{"compound": "Ba₂Ag₅BiSe₆", "space_group": "C2/m", "method": "BEEF-vdW", "E_form [eV atom⁻¹]": -0.7}
{"compound": "Mg₂CdZnTe₄", "space_group": "Pmm2", "system": "under +2.25% shear between [010] and [100]", "method": "r²SCAN", "lowest zone-center optical phonon frequency (negative if imaginary) [cm⁻¹]": 36.75, "average electronic part of the relative permittivity": 6.177, "n_avg (long-wavelength limit, mean over directions)": 2.485}
{"compound": "Si2SeS3", "space_group": "P-3m1", "method": "r²SCAN+D3(BJ)", "average volume per atom [Å³/atom]": 19}
{"compound": "ordered TiSi₀.₅Ge₀.₅", "space_group": "Cmmm", "method": "GGA-PBEsol", "remark": "doubtful", "mean carrier speed at the Fermi energy [10⁵ m/s]": 3.400}
{"compound": "Mg4ZnS5", "space_group": "R3m", "method": "LDA", "electron effective mass [m_e]": 0.21}
{"compound": "Li₄SnSiS₆", "space_group": "Cm", "method": "SevenNet-0+D3(BJ) (machine-learned potential)", "lowest zone-center optical phonon frequency (negative if imaginary) [cm⁻¹]": 61.70}
{"compound": "InAl2AsP2", "space_group": "P3m1", "method": "LDA", "B0 [GPa]": 77}
{"compound": "cinnabar (HgS)", "space_group": "P3221", "system": "-0.75% uniaxial strain along [0001]", "method": "rev-vdW-DF2", "calculated bandgap [eV]": 1.2, "experimental value": "unstrained HgS (red, P3121): band gap = 2.07 eV"}
{"compound": "WNi2Cu", "space_group": "P4/mmm", "method": "LDA", "DOS within ~0.2 eV of EF [states/eV per atom]": 0.546, "mean carrier speed at the Fermi energy [10⁵ m/s]": 4.230}
{"compound": "SbGa3Se4Te2", "space_group": "Cm", "method": "vdW-DF-C09", "remark": "doubtful: it includes the strain energy of another functional's geometry", "E_form [eV atom⁻¹]": -0.3}
{"compound": "Sc4SiGeS2", "space_group": "I-4m2", "method": "GGA-PBEsol", "C33 [GPa]": 222.5, "C44 [GPa]": 34.60, "ν_VRH": 0.254, "polycrystalline longitudinal elastic wave velocity vl [km s⁻¹]": 6.560, "shear sound speed (polycrystalline) [km s⁻¹]": 3.768, "Debye temperature ΘD from the average sound velocity [K]": 470.9}
{"compound": "BaCaMg₆La₄", "space_group": "I4/mmm", "method": "PET-OMat-S (machine-learned potential)", "average volume per atom [Å³/atom]": 33}